DFT results

crystal & space group & system & theory & result & expt. \\
\hline
tetragonal Ba$_{3}$Sc$_{2}$S$_{6}$ & I4/mmm & holes & r2SCAN + SOC & maximum power factor divided by relaxation time at 300 K 4.7 ×10¹⁰ W/(m K² s); maximum power factor divided by relaxation time at 600 K 11 ×10¹⁰ W/(m K² s); maximum power factor divided by relaxation time at 900 K 21 ×10¹⁰ W/(m K² s) & - \\
Sr4P2Te & Fd-3m & - & hybrid DFT (HSE06) & ion-clamped dielectric constant 4.62; index of refraction 2.15; optical anisotropy Δn 0.000; normal-incidence reflectivity from ε$_{∞}$ 0.133; high-frequency polarizability α$_{∞}$ 35.9 Å³ per formula unit & - \\
hexagonal BaGeTeO$_{6}$ & P$\bar{6}$c2 & - & DFT (r2SCAN) & highest linear electro-optical (Pockels) coefficient 0.84 pm/V; maximum electro-optic figure of merit n³r 5.26 pm/V; largest n³r divided by the dielectric constant along the field 0.54 pm/V & - \\
Hf2Pd2In & P4/mbm & - & DFT (r2SCAN) & pressure coefficient of the highest-frequency mode 2.7 cm-1/GPa; γ$_{i}$ of the highest-frequency mode 1.88; minimum mode Grüneisen parameter for frequencies at or above 50 cm-1 1.4; modulus of volume elasticity 146 GPa & - \\
ilmenite-type MgGeO$_{3}$ & R$\bar{3}$ & electrons & r2SCAN + SOC & Seebeck coefficient S at T = 600 K and doping concentration 1e+18 cm⁻³ -452 μV/K; Seebeck coefficient S at T = 600 K and doping concentration 1e+19 cm⁻³ -259 μV/K; Seebeck coefficient S at T = 600 K and doping concentration 1e+20 cm⁻³ -97 μV/K & - \\
cubic Cu$_{7}$Ag & Fm$\bar{3}$m & - & DFT (r2SCAN) & average on-site force constant of Cu 102 N/m; average on-site force constant of Ag 181 N/m & - \\
CaBiO3 & R3 & electrons & HSE06 + SOC & Seebeck coefficient S at T = 300 K and doping concentration 1e+18 cm⁻³ -530 μV/K; Seebeck coefficient S at T = 300 K and doping concentration 1e+19 cm⁻³ -333 μV/K; Seebeck coefficient S at T = 300 K and doping concentration 1e+20 cm⁻³ -151 μV/K; Seebeck coefficient S at T = 300 K and doping concentration 1e+21 cm⁻³ -42 μV/K & - \\
LiNbO3-type MgTiO$_{3}$ & R3c & - & DFT (r2SCAN) & direction-averaged coefficient of linear thermal expansion (CLTE) at 300 K 7.8 ppm/K; mean coefficient of linear thermal expansion from 300 to 1000 K 9.5 ppm/K; coefficient of thermal expansion at 300 K in the full quasiharmonic approximation 8.1 ppm/K; Grüneisen parameter γ at 300 K 1.33; (∂P/∂T)_V at 300 K 3.9 MPa/K; zero-point volume expansion 0.83 % of volume & MgTiO3 (R-3): linear thermal expansion coefficient 9.2 10⁻⁶/K (313 to 673 K, commercial dielectric ceramic grade) \\